DFT results

formula  system  theory  remark  result
Ge(100)-2×1 with the dangling bond of every dimer atom saturated by one Br  etch step (*Ge)2(*GeBr)GeBr + HF(g) → (*Ge)2(*GeBr)GeF + HBr(g) (HF replacing Br), supercell cross-section 1.28 nm²  transition-state theory on rev-vdW-DF2//r²SCAN+rVV10  r2SCAN+rVV10 missed its lab check on barriers  log₁₀ of the barrier-crossing rate (s⁻¹ per free site) from the gas phase at 25 °C and 1 Torr -9.3; log₁₀ of the barrier-crossing rate (s⁻¹ per free site) from the gas phase at 250 °C and 1 Torr -4.0; log₁₀ of the barrier-crossing rate (s⁻¹ per free site) from the gas phase at 600 °C and 1 Torr -1.1; decadic logarithm of the barrier-crossing rate constant in s⁻¹ from the adsorbed state at 25 °C -2.8; decadic logarithm of the barrier-crossing rate constant in s⁻¹ from the adsorbed state at 250 °C 3.9
α-quartz SiO2(0001) with a surface F density of 9.7 nm⁻²  etch step (*O)SiF3 + H(g) → *O• + SiHF3(g) (H• breaking the last Si-O back bond, from the Si side; once the site has reacted with 1 HF), supercell cross-section 1.44 nm²  transition-state theory on RPBE//r²SCAN+rVV10  r2SCAN+rVV10 missed its lab check on barriers; a lower path may exist; semilocal DFT tends to lower or remove radicals' barriers  log₁₀ of the barrier-crossing rate (s⁻¹ per free site) from the gas phase at 25 °C and 1 Torr -28.6; log₁₀ of the barrier-crossing rate (s⁻¹ per free site) from the gas phase at 250 °C and 1 Torr -14.1; log₁₀ of the barrier-crossing rate (s⁻¹ per free site) from the gas phase at 600 °C and 1 Torr -6.4
otherwise H-passivated Si(110) surface  reaction SiH3CH3(g) → SiH3* + CH3* (dissociative adsorption) at two top atoms that face each other across a trough (bare Si and bare Si), periodic surface cell, 1.25 nm²  transition-state theory on rev-vdW-DF2//r²SCAN+rVV10  r2SCAN+rVV10 missed its lab check on barriers  log10 r (r in s⁻¹ per free site), from the gas phase at 1 Torr and 400 °C -0.6; log10 r (r in s⁻¹ per free site), from the gas phase at 1 Torr and 600 °C 0.0; log10 r (r in s⁻¹ per free site), from the gas phase at 1 Torr and 800 °C 0.5; log10 r (r in s⁻¹ per free site), from the gas phase at 1 Torr and 1000 °C 0.8; log k (base 10, s⁻¹) referenced to the adsorbed state, T = 400 °C 7.1; log k (base 10, s⁻¹) referenced to the adsorbed state, T = 600 °C 7.9
hydroxylated α-Al2O3(0001), with 15.3 bridging OH per nm²  reaction O-H* + SiMeCl3 → O-SiMeCl2* + HCl (first ligand exchange), slab area 1.37 nm² per cell  transition-state theory on RPBE//r²SCAN+rVV10  r2SCAN+rVV10 missed its lab check on barriers  log10 of the barrier-crossing rate in s⁻¹ per vacant site from the gas phase at 100 °C and 1 Torr -22.5; log10 of the barrier-crossing rate in s⁻¹ per vacant site from the gas phase at 200 °C and 1 Torr -17.6; log10 of the barrier-crossing rate in s⁻¹ per vacant site from the gas phase at 300 °C and 1 Torr -14.4; log10 of the barrier-crossing rate in s⁻¹ per vacant site from the gas phase at 400 °C and 1 Torr -12.1
dimerized Si0.5Ge0.5(100)-(2×1) with all dimer atoms singly capped by chlorine  etch step H(g) → H (on the site's neighbour Ge), with the surface's Si-Ge parted (the first reaction of H• near the Si-Ge back bond of (*Ge)2SiCl2; once the site has reacted with 1 Cl2), near the site: one Ge that starts bonded to Si at 2.37, Si at 2.39, Si at 2.42 and Ge at 2.47 Å, 1.22 nm² cell  transition-state theory on HSE06-D3(BJ)//r²SCAN+rVV10 with a ωB97M-V cluster correction  r2SCAN+rVV10 missed its lab check on barriers; another bond may react more easily; includes the strain of a crowded layer; one random arrangement of the alloy; semilocal DFT tends to lower or remove radicals' barriers; the saddle may be that of another motion  log₁₀ of the barrier-crossing rate (s⁻¹ per free site) from the gas phase at 25 °C and 1 Torr 2.8; log₁₀ of the barrier-crossing rate (s⁻¹ per free site) from the gas phase at 250 °C and 1 Torr 3.8; log₁₀ of the barrier-crossing rate (s⁻¹ per free site) from the gas phase at 600 °C and 1 Torr 4.4
β-Si3N4(0001) with 6.0 NH2 and 6.0 NH per nm²  reaction N-SiH2(NEt2)* + NH2 → N-SiH2(NH2)* + NEt2 (ligand's substitution by a radical; following N-H* + SiH2(NEt2)2 → N-SiH2(NEt2)* + HNEt2; the grafted Si is bonded to one NH of the surface), 1.50 nm² cell  transition-state theory on r²SCAN+rVV10  not checked against measurements  log10 r (r in s⁻¹ per free site), from the gas phase at 1 Torr and 100 °C 2.1; log10 r (r in s⁻¹ per free site), from the gas phase at 1 Torr and 200 °C 2.1; log10 r (r in s⁻¹ per free site), from the gas phase at 1 Torr and 300 °C 2.0; log10 r (r in s⁻¹ per free site), from the gas phase at 1 Torr and 400 °C 2.1; common logarithm of the rate constant in s⁻¹ for going from the path's initial state over the barrier at 100 °C 8.0; common logarithm of the rate constant in s⁻¹ for going from the path's initial state over the barrier at 200 °C 8.6
fluorinated m-HfO2(-111) with 18.3 F/nm²  ligand transfer F* + SiF2Cl2 → Cl* + SiF3Cl, which hands Cl to a top Hf atom (originally bonded to 5 F and 3 O), 1.31 nm^2 surface supercell  transition-state theory on ωB97M-V//r²SCAN+rVV10  r2SCAN+rVV10 missed its lab check on barriers; the barrier may be largely the molecule's release from another site; the products lie above the transition state; the starting site has a lower form; the surface is metastable, as it has a lower form  log10 r (r in s⁻¹ per free site) from the gas phase at 1 Torr, 150 °C -6.8; log10 r (r in s⁻¹ per free site) from the gas phase at 1 Torr, 250 °C -5.5; log10 r (r in s⁻¹ per free site) from the gas phase at 1 Torr, 350 °C -4.6; common logarithm of the elementary-step rate constant in s⁻¹ at 150 °C, referenced to the adsorbed state -1.2; common logarithm of the elementary-step rate constant in s⁻¹ at 250 °C, referenced to the adsorbed state 1.2; common logarithm of the elementary-step rate constant in s⁻¹ at 350 °C, referenced to the adsorbed state 2.9
GaAs(110) fully covered by OH on the top Ga sites and H on the top As sites, one per site  reaction O-H* + ZnEt2 → O-ZnEt* + C2H6 (first ligand exchange), periodic surface cell, 1.35 nm²  transition-state theory on HSE06-D3(BJ)//r²SCAN+rVV10  r2SCAN+rVV10 missed its lab check on barriers  log10 r (r in s⁻¹ per free site), from the gas phase at 1 Torr and 100 °C 1.0; log10 r (r in s⁻¹ per free site), from the gas phase at 1 Torr and 200 °C 0.6; log10 r (r in s⁻¹ per free site), from the gas phase at 1 Torr and 300 °C 0.4; log10 r (r in s⁻¹ per free site), from the gas phase at 1 Torr and 400 °C 0.3; log k (base 10, s⁻¹) referenced to the adsorbed state, T = 100 °C 2.8; log k (base 10, s⁻¹) referenced to the adsorbed state, T = 200 °C 4.8
uncovered Cu(100) surface  reaction H2O → OH* + H* (dissociative adsorption), periodic surface cell, 1.01 nm²  transition-state theory on rev-vdW-DF2//r²SCAN+rVV10  r2SCAN+rVV10 missed its lab check on barriers  log10 r (r in s⁻¹ per free site), from the gas phase at 1 Torr and 100 °C -2.9; log10 r (r in s⁻¹ per free site), from the gas phase at 1 Torr and 200 °C -1.8; log10 r (r in s⁻¹ per free site), from the gas phase at 1 Torr and 300 °C -1.0; log10 r (r in s⁻¹ per free site), from the gas phase at 1 Torr and 400 °C -0.5; log k (base 10, s⁻¹) referenced to the adsorbed state, T = 100 °C 2.1; log k (base 10, s⁻¹) referenced to the adsorbed state, T = 200 °C 4.0